We ran r²SCAN+SOC on the (10-11) surface of Sr4S3 (R-3m) (10.9 Å film) and found that its electron work function is 3.41 eV.
We ran PBEsol on MoTa (100) (C2/m) (4.0 Å film) and found that its electron work function is 4.25 eV.
When Al6Cu2RuW (010) (Amm2) (8.5 Å film) is calculated with HSE06, the electron work function is 4.48 eV.
We ran PBEsol on BiSc2La2Sb (100) (I4mm) (6.8 Å film) and found that its electron work function is 3.17 eV.
When Ti2Si (10-10) (P-62m) (17.7 Å film) is calculated with r²SCAN, the electron work function is 3.96 eV.
We ran r²SCAN on the (110) surface of Ti3Se4 (C2/m) (13.3 Å film) and found that its electron work function is 4.54 eV.
When a (110) film of TiTe4 (about 14 Å thick) is calculated with vdW-DF2, the electron work function is 4.64 eV.
We ran r²SCAN on PdCoFeMn (110) (P4mm) (5.8 Å film) and found that its electron work function is 4.51 eV.
When InPdCa4 (110) (C2/c) (14.5 Å film) is calculated with HSE06, the electron work function is 3.29 eV.
When Al4Co3 (10-11) (R-3m) (6.8 Å film) is calculated with PBEsol, the electron work function is 4.15 eV.
When a sheet of ScGeSe3 (Cmc2_1) (2 layers) is calculated with HSEsol, the electron work function is 5.69 eV.
We ran PBEsol on Sc3Te4 (110) (C2/m) (3.9 Å film) and found that its electron work function is 4.08 eV.
We ran HSE03 on Pt5Fe (10-10) (P-62m) (16.5 Å film) and found that its electron work function is 5.23 eV.
When a sheet of SnPbSe2 (R3m) (4 layers) is calculated with LAK (remark: doubtful), the electron work function is 5.45 eV.
We ran LDA on InRh3 (100) (Pmmn) (6.8 Å film) and found that its electron work function is 5.07 eV.
We ran HSE06 on CuNi5 (101) (P4/mmm) (9.6 Å film) (remark: doubtful) and found that its electron work function is 4.08 eV.
We ran vdW-DF on the (010) surface of NaO3 (Imm2) (16.2 Å film) and found that its electron work function is 5.34 eV.
When Zn2Cu4Ca (101) (I4/mmm) (7.8 Å film) is calculated with HSE06, the electron work function is 4.24 eV.
When a sheet of HfVSe3Te (Cm) (2 layers) is calculated with MS-PBEl (remark: doubtful), the electron work function is 5.25 eV.
We ran MS1 on Y5S6 (010) (C2/m) (17.3 Å film) and found that its electron work function is 2.66 eV.
When a (11-20) film of PdRh (about 10 Å thick, with Pt for the outermost Pd) is calculated with r²SCAN, the electron work function is 5.08 eV.
We ran HSE06 on the (100) surface of Y5AuSe4 (I4/m) (4.5 Å film) and found that its electron work function is 2.79 eV.
We ran r²SCAN on Zn2AgZr (110) (Fm-3m) (4.5 Å film) and found that its electron work function is 4.09 eV.
When Ni2LaBaAs2 (11-20) (P-3m1) (4.1 Å film) is calculated with vdW-DF-C09 (remark: doubtful), the electron work function is 3.15 eV.
When a (100) film of Ag5Al3 (about 9 Å thick ({103} on the underlying tetragonal axes), with Pd for the outermost Ag) is calculated with LDA, the electron work function is 4.63 eV.
When WNbTa2C3 (11-20) (R3m) (6.2 Å film) is calculated with HSE06, the electron work function is 3.92 eV.
When WNb4Si3 (101) (I4/mcm) (11.2 Å film) is calculated with PBEsol, the electron work function is 4.11 eV.
When MnBaP2Se8 (10-10) (P-3) (5.3 Å film) is calculated with PBEsol, the electron work function is 5.20 eV.
When a (11-20) film of PdSrSb (about 9 Å thick (on the ordered crystal's own axes), with Bi for the outermost Sb) is calculated with HSE06, the electron work function is 3.95 eV.
When TlAuS2 (100) (P4/mbm) (11.1 Å film) is calculated with vdW-DF3-opt2, the electron work function is 5.26 eV.
We ran HSE12 on PdCoZr4 (101) (P4/mcc) (8.2 Å film) and found that its electron work function is 3.43 eV.
We ran r²SCAN on ZrGe3 (001) (Cmcm) (11.5 Å film) and found that its electron work function is 4.40 eV.